Simulation summary

| Crystal | Symmetry | Case | Theory | Surface energy γ [J/m²] |
|---|---|---|---|---|
| Mg$_4$FeRh$_5$ | P4/mmm | (101)-oriented surface, 12.0 Å slab | r²SCAN | 2.0 |